First-principles data

| formula | space group | case | method | remark | result |
|---|---|---|---|---|---|
| zinc-blende GaP | - | germanium dopant on a phosphorus site, chemical potentials referenced to the elemental phases | r²SCAN with HSE06 band edges | not checked against measurements | defect formation energy at mid-gap 1.36 eV; ground-state defect charge for E$_{F}$ − E$_{V}$ = E$_{g}$/2 -1 e |
| 4H-CSi | - | germanium dopant on a carbon site, Wyckoff site 2b, CN = 4 (Si), d$_{avg}$ = 1.88 Å, elemental reservoirs | rev-vdW-DF2 with HSE06 band edges | not converged with the cell's size; not checked against measurements | defect formation energy at mid-gap 4.66 eV; ground-state defect charge for E$_{F}$ − E$_{V}$ = E$_{g}$/2 0.00 e |
| Si2ON2 | Cmc21 | interstitial Mn, with the pure elements as reservoirs | rev-vdW-DF2 with HSE06 band edges | a lower state may be missing; not checked against measurements | defect formation energy at mid-gap 3.21 eV; ground-state defect charge for E$_{F}$ − E$_{V}$ = E$_{g}$/2 1 e |
| O$_{6}$Pb$_{2}$TiZr | R3m | nickel in an interstitial position, chemical potentials referenced to the elemental phases | r²SCAN with HSE06 band edges | a lower state may be missing; not checked against measurements | defect formation energy at mid-gap 0.92 eV; ground-state defect charge for E$_{F}$ − E$_{V}$ = E$_{g}$/2 2 e |
| t-O$_{2}$Zr | - | barium dopant on a zirconium site, chemical potentials referenced to the elemental phases | r²SCAN with HSE06 band edges | not checked against measurements | defect formation energy at mid-gap 5.82 eV; ground-state defect charge for E$_{F}$ − E$_{V}$ = E$_{g}$/2 -2 e |
| wurtzite GaN | P6$_{3}$mc | bismuth dopant on a gallium site, chemical potentials referenced to the elemental phases | r²SCAN with HSE06 band edges | not checked against measurements | defect formation energy at mid-gap 4.70 eV; ground-state defect charge for E$_{F}$ − E$_{V}$ = E$_{g}$/2 1 e |
| β-N$_{4}$Si$_{3}$ | - | zinc in an interstitial position, best-case growth conditions for incorporation, μ_Zn = 0 eV with the elemental standard state as zero | r²SCAN with HSE06 band edges | a lower state may be missing; not checked against measurements | defect formation energy at mid-gap 4.04 eV |
| 1T-HfS$_{2}$ | P-3m1 | fluorine in an interstitial position, chemical potentials referenced to the elemental phases | rev-vdW-DF2 with HSE06 band edges | a lower state may be missing; not checked against measurements | defect formation energy at mid-gap -2.14 eV; ground-state defect charge for E$_{F}$ − E$_{V}$ = E$_{g}$/2 -1 e |